First-principles data

Formula & Space group & System & Functional & Result \\
\hline
Li$_2$BaGeSe$_4$ & No. 121 & - & AFQMC on cohesion (against r2SCAN+rVV10) & AFQMC correction to E$_{coh}$ -0.08 eV/atom \\
ThFeCo4 & P-6m2 & (30-31) surface & r²SCAN & surface energy 1.97 J m-2 \\
CaBi2O5 & Pbca & - & r²SCAN & magnetization M 0.00 μ_B/atom \\
ordered ZnSnAs$_{1.5}$P$_{0.5}$(201) & No. 5 & - & r2SCAN+rVV10 & surface energy 0.92 J m-2 \\